| crystal | space group | case | theory | result | lab value |
|---|---|---|---|---|---|
| CsCl-type barium monoxide | Pm-3m | - | r2SCAN | theoretical smallest direct gap 2.275 eV | BaO (NaCl type, Fm-3m): smallest direct gap = 3.98 eV (single crystal, 2 K, direct gap at X point) |
| TiCd6O8 | Fm-3m | - | GLLB-SC | theoretical smallest direct gap 1.453 eV | - |
| Cd5STe4 | Imm2 | - | TASK | theoretical smallest direct gap 1.833 eV | - |
| MoCu2Se4 | I-42m | - | r²SCAN+rVV10 | theoretical smallest direct gap 1.253 eV | - |
| SnGe3Se3Te | Pm | - | r2SCAN | theoretical smallest direct gap 0.803 eV | - |
| C14H12N2O4 | P-1 | - | HSE06+D3(BJ) | theoretical smallest direct gap 4.046 eV | - |
| Bi2Rb3Cs3 | P3m1 | +0.8% equibiaxial strain in (0001) | HSE06 | theoretical smallest direct gap 0.433 eV; energy relative to the unstrained cell 0.532 meV/atom; mean in-plane stress, positive in tension 0.188 GPa | - |
| Bi2WO6 | C2/m | -3% uniaxial strain along [010] | r2SCAN | theoretical smallest direct gap 2.592 eV | - |
| C2N2Se3 | Pnma | - | LDA | theoretical smallest direct gap 1.557 eV | - |
| Ga4CdSb4S | R3m | +2.4% strain along [11-20], no Poisson relaxation | HSE06 | theoretical smallest direct gap 0.595 eV; energy relative to the unstrained cell 4.720 meV/atom; uniaxial stress, positive in tension 2.365 GPa | - |
| Cu2SnS2Te | Imm2 | - | PBE0 | theoretical smallest direct gap 1.475 eV | - |
| CdZrF6 (cadmium hexafluorozirconate) | R-3 | - | PBE0 | theoretical smallest direct gap 9.413 eV | - |
| Ga5AlAs4Sb2 | P3m1 | +1.2% biaxial strain in the (0001) plane | HSE06 | theoretical smallest direct gap 0.241 eV | - |
| gamma-CuI | F-43m | - | LDA+U | theoretical smallest direct gap 1.894 eV | band gap = 3.12 eV (zincblende, 4 K, exciton absorption series) |
| wadsleyite (Mg2SiO4) | Imma | +3.6% biaxial strain in the (001) plane | r²SCAN+rVV10 | theoretical smallest direct gap 5.174 eV | unstrained Mg2SiO4 (forsterite, Pnma): band gap = 8.4 eV (single crystal) |
| C6H2I2N2O | P212121 | - | HSE06+D3(BJ) | theoretical smallest direct gap 2.586 eV; hole mass (harmonic mean over directions) 2.071 m_e | - |